| Crystal | Space group | Method | Result |
|---|---|---|---|
| InAlSb2 | P3m1 | PBEsol | lattice parameter a 4.469 Å; lattice constant c 7.365 Å; mass per unit volume 5.023 g/cc; mean nearest-neighbour distance 2.710 Å |
| ScLuAl2O6 | P2_1/c | PET-MAD-S 1.6 (machine-learned potential) | mean atomic volume 11.0 Å3/atom |